DFT results

1. uncovered (0001) face of ruthenium, adsorbed atomic S, coverage 0.99 × 10¹⁴ cm⁻²: r²SCAN on r²SCAN+rVV10 geometries Φ (with adsorbate) 5.10 eV